zinc-blende AlP (space group F-43m), (110) surface, 7.7 Å film
functional: DFT-PBE
EA: 4.35 eV

hafnium silicon telluride(100) slab (space group P4/nmm), 5.5 Å thick film
functional: DFT-r2SCAN
EA: 4.40 eV

Al2NP (space group P3m1), (11-20) surface, 8.6 Å film
functional: DFT-HSE06
EA: 3.55 eV

SiO2 (space group R32), (10-10) surface, 9.3 Å film
functional: DFT-PBE
EA: 4.13 eV
measured: SiO2 (phase not stated): electron affinity = 0.9 eV

ordered W0.5Mo0.5O3 (space group Pmn2_1), atomically thin sheet, layer count 2
functional: DFT (LDA)
EA: 7.93 eV

InGaAlAs3(11-20) slab (space group P3m1), 6.2 Å thick film
functional: DFT-PBEsol
EA: 4.83 eV

2H ε-gallium selenide, atomically thin sheet, layer number N = 1
functional: PBEsol+D3(BJ)
EA: 3.97 eV
measured: GaSe (phase not stated): electron affinity = 3.35 eV

ordered Ge0.5Si0.5O2(100) slab (space group P2_1), 4.4 Å thick film
functional: DFT-PBE
EA: 4.16 eV